Computed values

Zn3CdBe2Te6 (space group P3m1) (+4.5% [1-100]/[11-20] shear strain) was studied in r²SCAN, where its lowest optical phonon at the zone centre (negative if imaginary) equals 24.89 cm⁻¹, its mean electronic relative permittivity equals 7.495 and its long-wavelength refractive index (mean over directions) equals 2.738.